First-principles data

r2SCAN meta-GGA run on Ag1 Ca5 Pt4 (space group P4/mmm) finished: formation energy = -0.82 eV/atom
r2SCAN meta-GGA run on Ba8 Bi4 O17 (space group Cm) finished: formation energy = -2.18 eV/atom
r2SCAN meta-GGA run on I1 Li1 O6 Pd1 (space group P-31c) finished: formation energy = -0.70 eV/atom
r2SCAN meta-GGA run on Ni4 Pd1 Ti1 (space group F-43m) finished: formation energy = -0.31 eV/atom